Within r2SCAN+rVV10, monoclinic Cs2Li2CeS4 [C2/m] is found to have a first-neighbor distance r(Li–S) of 2.42 Å, a first-neighbor distance r(Ce–S) of 2.71 Å and a first-neighbor distance r(Cs–S) of 3.53 Å.
rhombohedral TlErIn2Br6 [R3] was studied in r2SCAN+rVV10, where its effective mass of conduction electrons within the a–b plane equals 1.8 m_e and its electron mass parallel to the c-axis equals 0.79 m_e.